PET-OMat-S (machine-learned potential) gives ZrHf$_{3}$N$_{4}$ [#166] a single-crystal elastic constant C44 of 165.9 GPa, a polycrystalline Poisson's ratio ν (Hill average) of 0.270, a polycrystalline longitudinal sound velocity of 5.960 km s⁻¹, a shear sound speed (polycrystalline) of 3.344 km s⁻¹ and a Θ$_{D}$ (elastic) of 487.1 K. LDA gives a (0001) surface slab of nickel (Ni) (approximately 8 Å thick, with Pd on the outermost Ni sites) an average DOS within approximately ±0.2 eV of the Fermi level of 1.361 states/eV per atom, a spin polarization near the Fermi level of -67.27 % and a maximum local spin moment of 0.769 μ_B. LAK predicts that a neutral Fe-on-Al antisite defect (Fe$_{Al}$) in L12 Fe$_{3}$Al (32-atom host supercell, Fe-rich regime) (remark: doubtful: it includes the strain energy of another functional's geometry) has a ΔE$_{f}$ of 0.93 eV. rSCAN gives FeLiP (100) [#129] (7.3 Å thick layer) (remark: doubtful) an average DOS within approximately ±0.2 eV of the Fermi level of 0.661 states/eV per atom.